Q: What does r2SCAN meta-GGA give for Ba3Cl2O5W [Cmcm]?
A: The EFG Vzz (W) is 38.6 ×10²¹ V/m² and the ηQ(W) is 0.04.

Task: estimate the r2SCAN+rVV10 result for BiKPo2 [R-3m].
Answer: EFG Vzz (K) -0.78 ×10²¹ V/m², ηQ(K) 0.00, size of the K NMR quadrupolar coupling CQ 1.14 MHz, highest ν_NQR(K) 0.570 MHz, EFG Vzz (Bi) 0.67 ×10²¹ V/m² and ηQ(Bi) 0.00

Q: What does r2SCAN+U give for La2FeInO6 [P21/c]?
A: The EFG Vzz (In) is 1.43 ×10²¹ V/m², the ηQ(In) is 0.95, the size of the In NMR quadrupolar coupling CQ is 26.7 MHz and the highest ν_NQR(In) is 4.11 MHz.

Q: What does r2SCAN+rVV10 give for Br6MgRbTl [P312]?
A: The EFG Vzz (Rb) is -2.13 ×10²¹ V/m², the ηQ(Rb) is 0.00, the size of the Rb NMR quadrupolar coupling CQ is 6.87 MHz, the highest ν_NQR(Rb) is 3.44 MHz, the EFG Vzz (Tl) is 0.079 ×10²¹ V/m² and the ηQ(Tl) is 0.00.